DFT results

The lanthanum–vacancy complex (La_{Hf}–Va_{O}) in monoclinic HfO2 in P2_1/c, No. 14 (charge +2, spin 1/2, on the O site with 3 Hf at a mean 2.08 Å, about C1 symmetry, nucleus: Hf with 6 O at 1.98 to 2.13 Å, 2.13 Å from the atom with the most spin) was studied in PBEsol on HSE06 geometries (remark: the isotropic part lacks core polarization), where its isotropic component of the ¹⁷⁷Hf hyperfine tensor equals -16.9 MHz and its b(¹⁷⁷Hf) in A∥ = a + 2b equals 0.01 MHz.